Calculated properties

Q: What does PBE0-D3(BJ)/SMD//B3LYP-D4 give for Ti–O bond scission in aqueous Ti(OH)₃-OTi(OH)₃, a molecular model of TiO₂, by H2O with the aid of NH₃ (3 further explicit waters, etchant at 1 mol/L, hydrolysis) (remark: this method missed its lab check; B3LYP-D4 and ωB97M-V disagree, so the saddle may be misplaced; the metal has fewer neighbors than in many solids, so may react far more easily than its film; the metal may hold too few waters; ωB97M-V's barriers on metals are below measured ones; forms with a further bridge, which can be much lower, were left out)?
A: The ΔG‡ at 25 °C (maximum rise in G from the reactants or any prior minimum) is 50.5 kJ/mol and the base-10 logarithm of the per-bond Eyring rate in s⁻¹ at 25 °C and an etchant concentration of 1 mol L⁻¹ is 3.9.

Task: estimate the harmonic transition-state theory on optB88-vdW//rev-vdW-DF2 result for the reaction Ni(CH2CHCH2)(Cp)* → Ni(cyclo[CCHCHCHCH])(CH2CHCH2)* + H* on Ni-terminated δ-Ni2Si(100) (axes b < a < c) precovered with 22.9 Ni per nm² (1.05 nm² cell) (remark: the same calculation in rev-vdW-DF2 missed its lab check on clean surfaces' barriers; an adsorbate's ring lies on the surface, and has nearly left its metal; an adsorbed state may be short-lived; the program warned about an electronic state; may be too fast, as any rise to the separated fragments isn't counted).
Answer: log10(kf/s⁻¹) at 200 °C 5.5, log10(kf/s⁻¹) at 300 °C 6.8 and log10(kf/s⁻¹) at 400 °C 7.7

Q: What does r²SCAN give for Ta hopping between interstitial positions in cubic C1 Zr1 (#225)?
A: The QTAIM charge of Ta in the ground-state configuration is 1.34 e, the magnetic moment of Ta in the lowest-energy state is 0 μB, the defect relaxation volume in the ground state is 28.2 Å³, the d_min(Ta-C) in the lowest-energy configuration is 2.03 angstrom and the d_min(Ta-Zr) in the lowest-energy configuration is 2.51 angstrom.

Task: estimate the r²SCAN on HSE06 geometries result for an Al–Li defect pair (Al_Ga–Li_Ga) in alpha-GaN (charge -1, spin 1/2, about C1 symmetry, nucleus: Ga with 4 N at 1.93 to 1.96 Å, 1.94 Å from the atom with the most spin, the higher in isotropic coupling's size of 2 such).
Answer: nuclear quadrupole coupling constant (NQCC) of gallium-69 14.8 MHz and N↑ − N↓ in the atom's Voronoi cell -0.007 electrons